amorphous HfO2 with 6.7 F per nm², surface Hf atom (bonded to 3 O, 3 F and H, and to C and Zn of the adsorbate; 2.6 Å below the adsorbate-free surface's top heavy atom) beside intact adsorbed ZnEt2, coverage 0.84 per nm²; r²SCAN+rVV10 (remark: one small patch, and a learned potential made the glass; the surface is metastable, as it has a lower form; a bond of the surface opens); substrate–adsorbate bond distance d(Hf–Zn): 2.94 Å